Calculated properties

r2SCAN gives V2Re3Mn (P-3m1) a formation energy of -0.25 eV per atom. PBE gives TiTa2GaC2 (P63/mmc) (without spin polarization) a formation energy of -0.68 eV per atom.